Computed values

* Co₃CuInSn (P3m1): N12 cell volume per atom 13.3 Å^3/atom
* C4H16Cl6N2Pt (Immm), -2.4% uniaxial strain along [100]: mBEEF (remark: doubtful) average electron effective mass 1.59 m0